First-principles data

crystal; space group; theory; result
hafnium tin carbide; R3m, no. 160; r2SCAN; "stiffness matrix element C11 273 GPa; stiffness matrix element C12 64.0 GPa; stiffness matrix element C13 91.3 GPa; stiffness matrix element C33 276 GPa; stiffness matrix element C44 95.9 GPa; stiffness matrix element C14 -9.2 GPa"
CrRh4; I4/m, no. 87; r2SCAN; "stiffness matrix element C11 397 GPa; stiffness matrix element C12 137 GPa; stiffness matrix element C13 172 GPa; stiffness matrix element C33 365 GPa; stiffness matrix element C44 179 GPa; stiffness matrix element C66 150 GPa"
Ba2CaRhO6; Fm-3m, no. 225; r2SCAN; "stiffness matrix element C11 229 GPa; stiffness matrix element C12 63.8 GPa; stiffness matrix element C44 51.5 GPa"
Y2Be2SiO7; P-421m, no. 113; r2SCAN; "stiffness matrix element C11 320 GPa; stiffness matrix element C12 124 GPa; stiffness matrix element C13 92.9 GPa; stiffness matrix element C33 297 GPa; stiffness matrix element C44 83.0 GPa; stiffness matrix element C66 113 GPa"
zinc ultraphosphate; P-1, no. 2; r2SCAN; "stiffness matrix element C11 89.7 GPa; stiffness matrix element C12 6.6 GPa; stiffness matrix element C13 13.6 GPa; stiffness matrix element C22 90.2 GPa; stiffness matrix element C23 16.2 GPa; stiffness matrix element C33 79.9 GPa"
LiSrP3O9; P-1, no. 2; r2SCAN; "stiffness matrix element C24 -5.6 GPa; stiffness matrix element C25 2.3 GPa; stiffness matrix element C26 -1.1 GPa; stiffness matrix element C34 -8.2 GPa; stiffness matrix element C35 11.1 GPa; stiffness matrix element C36 6.3 GPa"
Mg5GaSn6; Cmmm, no. 65; r2SCAN; "stiffness matrix element C11 60.3 GPa; stiffness matrix element C12 54.7 GPa; stiffness matrix element C13 38.4 GPa; stiffness matrix element C22 60.7 GPa; stiffness matrix element C23 37.5 GPa; stiffness matrix element C33 72.8 GPa"
Mn15O20Br6; Fm-3m, no. 225; r2SCAN+U; "stiffness matrix element C11 205 GPa; stiffness matrix element C12 91.3 GPa; stiffness matrix element C44 62.8 GPa"